DFT results

With rev-vdW-DF2, we obtain for enol-Hacac/Rh(111) (clean surface) (coverage 1.01 × 10¹⁴ cm⁻², molecular state) (remark: the same calculation in r2SCAN+rVV10 missed its lab check) an E_ad (negative values indicate attraction to the surface) of -1.59 eV.